Calculated properties

| Compound | Space group | Case | Method | me* [m_e] |
|---|---|---|---|---|
| ClGaTe | Pnnm, orthorhombic | nanosheet, 1-layer | PBE+D3(BJ) | 0.31 |
| ordered SnTe0.25S0.75Se | P3m1, trigonal | nanosheet, 1-layer | r2SCAN | 0.32 |